First-principles data

K2B4BiPO12 [P-1] was studied in HSE06, where its energy of mixing from KB2BiO6 and KB2PO6 in the R-3 structure equals 25.37 meV/atom.